First-principles data

Crystal	Symmetry	System	Theory	Remark	Mean lattice thermal conductivity at 300 K by the Boltzmann equation in r2SCAN+U [W/(m K)]	Lattice thermal conductivity in its worst direction at 300 K by the Boltzmann equation in r2SCAN+U [W/(m K)]	Ratio of the best direction's lattice thermal conductivity to the worst's at 300 K by the Boltzmann equation in r2SCAN+U	Mean lattice thermal conductivity in r2SCAN+U at 300 K in grains of 20 nm [W/(m K)]
Mg7NiO8	P4/mmm	temperature: 300, grain: 20	Boltzmann equation in r2SCAN+U	without scattering by spins	32.98	26.38	1.38	11.2